Computed values

Task: estimate the r²SCAN result for the (110) surface of Bi2Si2O7 (C2/m) (ending in O over O and Bi).
Answer: energy of occupied surface states above the valence band maximum 0.18 eV and isotropic surface stress f (tensile positive) 1.9 N/m

Task: estimate the r²SCAN+rVV10 result for a (011)-oriented triclinic C7H6CuMo2N4O7 surface (P-1, no. 2) (O (out of OH2) termination above 2 H (out of OH2) and N).
Answer: energy of occupied surface states above the valence band maximum 0.17 eV, empty surface state depth below E_C 0.72 eV and isotropic surface stress f (tensile positive) 0.2 N/m